DFT results

r2SCAN ΔSCF on r2SCAN+rVV10 geometries gives a surface Ti atom (bonded to 3 N, and to O of the adsorbate; level with the adsorbate-free surface's top heavy atom; one of 6 alike) beside reacted RuO4 (split into Ru (on Ti) and 4 × O (on Ti)) on bare TiN(111), ending in Ti (at a coverage of 1.08/nm²) (remark: its lab check passed, but had no case like this; its calibration, in a metal, may not carry over; other products may be lower) an E_B(Ti 2p3/2) (E_F = 0, calibrated to one experimental line) of 454.48 eV.
RPBE ΔSCF on r2SCAN+rVV10 geometries predicts that a Ti atom (in Cl3Ti; bonded to 3 Cl, and to 4 W of the surface) of the adsorbed product of the step TiCl4 → TiCl3* + Cl* on clean W(110) (at a coverage of 0.88/nm²) (remark: its lab check passed, but had no case like this; its calibration, in a metal, may not carry over; the product may have lower forms; less sure for a transition metal in a compound) has an E_B(Ti 2p3/2) (E_F = 0, calibrated to one experimental line) of 454.66 eV.
r2SCAN ΔSCF on r2SCAN+rVV10 geometries predicts that a surface Ti atom (bonded to 5 O, and to F of the adsorbate; 0.8 Å below the adsorbate-free surface's top heavy atom; one of 2 alike) beside intact adsorbed hexafluorobutadiene on bare anatase TiO2(101) (coverage 0.86 per nm²) (remark: its lab check passed, but had no case like this; its calibration, in a metal, may not carry over; at best metastable, as a reacted form is lower; less sure, as electrons probably drifted into a level that the hole pulls down; less sure for a transition metal in a compound) has an E_B(Ti 2p3/2) (adsorbate-free surface E_vac = 0, calibrated to one experimental line) of 463.31 eV.
PBEsol ΔSCF on r2SCAN geometries predicts that a Ti atom (bonded to 4 N at 2.08 to 2.12 Å; 2.1 Å from the defect's centre; 2.1 Å into the electrode from the electrode's other outer plane) at an N vacancy (4.2 Å into the electrode from the electrode's outer plane) in a stack of metal-insulator-metal stack (amorphous SiO2, TiN(001) electrodes, O excess of 1.7 atoms/nm²) (remark: atoms' shifts narrowly missed their lab check; one small model of the interface) has a Ti 2p3/2 core-electron binding energy (CEBE) from the Fermi level, with one-line calibration to experiment of 454.90 eV, a Ti 2p BE shift vs. the mean BE inside the defect-free electrode of -0.64 eV, an initial-state contribution to the Ti 2p core-level shift relative to the mean line position inside the electrode without the defect of -0.59 eV and a final-state contribution to the Ti 2p core-level shift relative to the mean line inside the electrode without the defect of -0.05 eV.
RPBE ΔSCF on r2SCAN+rVV10 geometries predicts that a surface Ti atom (bonded to 8 Si, and to O of the adsorbate; 0.1 Å above the adsorbate-free surface's top heavy atom) beside reacted W(CO)6 (split into C6O5W (on Si and Ti) and O (on Si and Ti)) on clean C54-TiSi2(001) (at a coverage of 0.64/nm²) (remark: its lab check passed, but had no case like this; the thin slab distorts; the surface is metastable, as it has a lower form; its calibration, in a metal, may not carry over; other products may be lower) has an E_B(Ti 2p3/2) (E_F = 0, calibrated to one experimental line) of 453.94 eV.
PBEsol ΔSCF on r2SCAN geometries gives a Ti atom (bonded to 1 H at 1.96 Å, 1 O at 2.04 Å, 1 C at 2.12 Å and 3 Al at 2.73 to 3.21 Å; bonded to the added H; in the electrode's outer plane) at interstitial H (0.9 Å outside the electrode's outer plane) in a stack of Ti3AlC(001)/a-HfO2/Ti3AlC(001) stack (remark: atoms' shifts narrowly missed their lab check; one small model of the interface; the stack's own moments are left out) a Ti 2p3/2 core-electron binding energy (CEBE) from the Fermi level, with one-line calibration to experiment of 455.02 eV, a Ti 2p BE shift vs. the mean BE inside the defect-free electrode of 0.40 eV, an initial-state contribution to the Ti 2p core-level shift relative to the mean line position inside the electrode without the defect of 0.58 eV and a final-state contribution to the Ti 2p core-level shift relative to the mean line inside the electrode without the defect of -0.18 eV.